{"compound": "PbZnVO4(OH)", "space_group": "Pnma", "method": "PBEsol, harmonic", "lowest optical phonon at Γ (negative if imaginary) by PBEsol [cm⁻¹]": -42, "highest phonon at Γ without the LO shift by PBEsol [cm⁻¹]": 3045, "lowest phonon among the waves that double the cell (negative if imaginary) by PBEsol [cm⁻¹]": -5, "most imaginary phonon (negative, or 0 if there is none) by PBEsol [cm⁻¹]": -42, "top of the phonon spectrum by PBEsol [cm⁻¹]": 3083}